Mo substituting for Co at the Σ5 (310)[001] symmetric tilt grain boundary in fluorite CoSi2, one solute atom per 0.89 nm² by r²SCAN (remark: not checked against measurements; a lower, rearranged form isn't counted; the solute relaxes over 1 Å off that site) => segregation energy from its most stable form, off the lattice sites beside an empty Co site, in bulk CoSi2 (negative if bound) (most stable site) -2.14 eV